Computed values

1. FeCo$_2$Ni (space group Cmmm, no. 65), (001) biaxial strain, ε = -1.5%: MACE-MPA-0 (machine-learned potential) energy relative to the unstrained cell 5.271 meV/atom, mean in-plane stress, positive in tension -5.166 GPa
2. YBiTe$_2$ (space group P3m1, no. 156), shear strain of +3.6% between the [1$\bar{1}$00] and [0001] directions: PBE+D3(BJ) energy relative to the unstrained cell 2.979 meV/atom, shear stress 0.801 GPa
3. SiGe (space group P2$_1$/m, no. 11), (001) biaxial strain, ε = -2.4%: CHGNet 0.3.0 (machine-learned potential) energy relative to the unstrained cell 6.116 meV/atom, mean in-plane stress, positive in tension -2.015 GPa
4. CrNiSb (space group P-62m), -0.5% biaxial strain in the (0001) plane: PET-OMat-S (machine-learned potential) energy relative to the unstrained cell 0.223 meV/atom, mean in-plane stress, positive in tension -0.447 GPa
5. cubic LaAlO$_3$ (space group Pm$\bar{3}$m, no. 221), +2% (001) biaxial strain, out-of-plane dimension fixed: revPBE+D3(BJ) energy relative to the unstrained cell 11.99 meV/atom, mean in-plane stress, positive in tension 8.451 GPa
6. SbSI (space group Pnma), +2% biaxial strain in the (001) plane, other dimensions held: MACE-MPA-0+D3(BJ) (machine-learned potential) energy relative to the unstrained cell 3.968 meV/atom, mean in-plane stress, positive in tension 1.011 GPa
7. W$_4$S$_7$Se (space group P3m1, no. 156), under uniaxial strain of +1.6% in the [1$\bar{1}$00] direction: PET-OMat-S+D3(BJ) (machine-learned potential) energy relative to the unstrained cell 3.006 meV/atom, uniaxial stress, positive in tension 3.339 GPa
8. GeSi4 (space group Cm), +1% biaxial strain in the (100) plane, other dimensions held: PET-OMat-S (machine-learned potential) energy relative to the unstrained cell 2.624 meV/atom, mean in-plane stress, positive in tension 1.954 GPa
9. GaAlN2 (space group P3m1), +3% uniaxial strain along [0001], other dimensions held: DFT (PBEsol) energy relative to the unstrained cell 11.23 meV/atom, uniaxial stress, positive in tension 11.04 GPa
10. Pd$_6$GeSi$_2$ (space group P$\bar{6}$2m, no. 189), (0001) biaxial strain, ε = +1%: DFT (PBEsol) (remark: doubtful) energy relative to the unstrained cell 0.917 meV/atom
11. TiCoNiSi$_3$ (space group R3m, no. 160), (0001) biaxial strain, ε = +1%: PET-OMat-S (machine-learned potential) energy relative to the unstrained cell 2.140 meV/atom, mean in-plane stress, positive in tension 2.405 GPa
12. Ta$_3$NbO$_{10}$ (space group Pm, no. 6), under uniaxial strain of +0.5% in the [010] direction: DFT (PBE) energy relative to the unstrained cell 0.618 meV/atom, uniaxial stress, positive in tension 3.135 GPa
13. Mo$_4$Se$_7$Te (space group Pm, no. 6), (001) biaxial strain, ε = +1.5%: SevenNet-0+D3(BJ) (machine-learned potential) energy relative to the unstrained cell 5.604 meV/atom, mean in-plane stress, positive in tension 2.822 GPa
14. LaBiO$_3$ (space group R3c, no. 161), under uniaxial strain of +1% in the [0001] direction: SevenNet-l3i5+D3(BJ) (machine-learned potential) energy relative to the unstrained cell 0.230 meV/atom, uniaxial stress, positive in tension 0.434 GPa
15. Pb$_2$SiSe$_4$ (space group P2$_1$/c, no. 14), under uniaxial strain of +1% in the [001] direction: MACE-MPA-0 (machine-learned potential) energy relative to the unstrained cell 0.160 meV/atom, uniaxial stress, positive in tension 0.159 GPa
16. MgHg$_3$Zn$_2$S$_6$ (space group P3m1, no. 156), -2.25% [0001] uniaxial strain, lateral dimensions fixed: MACE-MPA-0+D3(BJ) (machine-learned potential) energy relative to the unstrained cell 3.951 meV/atom, uniaxial stress, positive in tension -2.478 GPa
17. LaH2F (space group P6/mmm), -1% uniaxial strain along [11-20]: PET-OMAD-S (machine-learned potential) energy relative to the unstrained cell 0.483 meV/atom, uniaxial stress, positive in tension -0.847 GPa
18. Hf$_2$NbO$_6$ (space group P$\bar{3}$m1, no. 164), +3% (0001) biaxial strain, out-of-plane dimension fixed: MACE-MPA-0 (machine-learned potential) energy relative to the unstrained cell 32.21 meV/atom, mean in-plane stress, positive in tension 14.49 GPa
19. In5P3As2 (space group Cm), -1.2% uniaxial strain along [010]: DFT (PBEsol) energy relative to the unstrained cell 0.930 meV/atom, uniaxial stress, positive in tension -0.962 GPa
20. YNbO4 (space group P2/c), -2% biaxial strain in the (010) plane: DFT (PBEsol) energy relative to the unstrained cell 11.04 meV/atom, mean in-plane stress, positive in tension -7.226 GPa
21. Hg₄SSeTe₂ (space group P3m1), +1.6% [0001] uniaxial strain: PET-OMAD-S (machine-learned potential) energy relative to the unstrained cell 1.478 meV/atom, uniaxial stress, positive in tension 0.945 GPa
22. W$_4$Se$_7$Te (space group Pm, no. 6), (001) biaxial strain, ε = +1.6%: PET-OMat-S+D3(BJ) (machine-learned potential) energy relative to the unstrained cell 6.621 meV/atom, mean in-plane stress, positive in tension 3.159 GPa
23. Si2GeO6 (space group C222), +2% biaxial strain in the (001) plane, other dimensions held: PET-OMAD-S (machine-learned potential) energy relative to the unstrained cell 8.672 meV/atom, mean in-plane stress, positive in tension 4.625 GPa
24. Sr$_3$HfTi$_2$O$_9$ (space group P$\bar{3}$m1, no. 164), (0001) biaxial strain, ε = +1.5%: DFT (PBEsol) energy relative to the unstrained cell 5.601 meV/atom, mean in-plane stress, positive in tension 4.982 GPa
25. MgZnO$_2$ (space group P$\bar{4}$m2, no. 115), (110) biaxial strain, ε = -2.4%: PET-OMat-S (machine-learned potential) energy relative to the unstrained cell 5.319 meV/atom, mean in-plane stress, positive in tension -2.980 GPa
26. 39R-SiC (space group R3m), +0.75% uniaxial strain along [0001]: Tersoff (force field) energy relative to the unstrained cell 0.955 meV/atom, uniaxial stress, positive in tension 3.928 GPa
27. SrCaO$_2$ (space group R$\bar{3}$m, no. 166), under uniaxial strain of +2.4% in the [0001] direction: rigid-ion Morse (force field) energy relative to the unstrained cell 2.718 meV/atom, uniaxial stress, positive in tension 2.492 GPa
28. La$_2$SSe$_2$ (space group P$\bar{6}$m2, no. 187), (10$\bar{1}$0) biaxial strain, ε = +2.4%: DFT (PBE) energy relative to the unstrained cell 7.528 meV/atom, mean in-plane stress, positive in tension 1.416 GPa
29. α-Si3N4 (space group P31c), -1.5% biaxial strain in the (0001) plane: GFN1-xTB (tight binding) energy relative to the unstrained cell 5.688 meV/atom, mean in-plane stress, positive in tension -5.343 GPa
30. AlGa$_2$N$_3$ (space group Imm2, no. 44), (001) biaxial strain, ε = +1%: rev-vdW-DF2 energy relative to the unstrained cell 1.671 meV/atom, mean in-plane stress, positive in tension 2.516 GPa
31. BaSrZrSnO6 (space group F-43m), -0.8% biaxial strain in the (001) plane: MACE-MPA-0 (machine-learned potential) energy relative to the unstrained cell 1.853 meV/atom, mean in-plane stress, positive in tension -2.579 GPa
32. HfTiO4 (space group Pmn21), +2.25% shear strain between [001] and [010]: DFT-LDA energy relative to the unstrained cell 0.333 meV/atom, shear stress 0.292 GPa